{"formula": "Ti6Ta3Au4C6", "sg": "R3m", "xc": "r²SCAN", "net spin moment [μ_B/atom]": 0.0}